DFT results

crystal & symmetry & theory & result \\
\hline
Ag$_3$S$_6$Sr$_2$U & C2/m, monoclinic & r2SCAN meta-GGA & highest spin moment in any atom-centred sphere 1.24 Bohr magnetons \\
double perovskite Ba$_{2}$ScOsO$_{6}$ & - & r2SCAN meta-GGA & highest spin moment in any atom-centred sphere 1.31 Bohr magnetons \\
Cr$_{2}$N & P2/c, monoclinic & r2SCAN meta-GGA & highest spin moment in any atom-centred sphere 2.23 Bohr magnetons \\
Ti$_{8}$VBi$_{2}$ & C2/m, monoclinic & r2SCAN meta-GGA & highest spin moment in any atom-centred sphere 0.88 Bohr magnetons \\
Rb$_{3}$CaCu$_{2}$F$_{9}$ & C2, monoclinic & r2SCAN+U & highest spin moment in any atom-centred sphere 0.80 Bohr magnetons; energy of the most stable non-altermagnetic spin configuration with respect to the most stable altermagnetic one -2.2 meV per magnetic atom \\
Cs2IrOCl5 & Cmcm & r2SCAN+rVV10 & highest spin moment in any atom-centred sphere 0.79 Bohr magnetons \\
MoMn2P & Cmcm & r2SCAN meta-GGA & highest spin moment in any atom-centred sphere 2.72 Bohr magnetons; energy of the most stable non-altermagnetic spin configuration with respect to the most stable altermagnetic one -45 meV per magnetic atom \\
BaRhPuO$_{6}$ & P$\bar{3}$1c, trigonal & r2SCAN+U & highest spin moment in any atom-centred sphere 1.56 Bohr magnetons \\